Calculated properties

## monoclinic MnCr$_2$Se$_6$(20$\bar{1}$) surface [C2/m], terminated by 3 Se, with MnCr$_2$ beneath
r2SCAN+rVV10 results
outer atoms move out from slab middle (Se): 0.02 Å